Calculated properties

Task: estimate the r2SCAN-L result for Ba2SeH2 in I4/mmm, tetragonal (in the Sr2SeH2 lattice).
Answer: computed bandgap energy 2.24 eV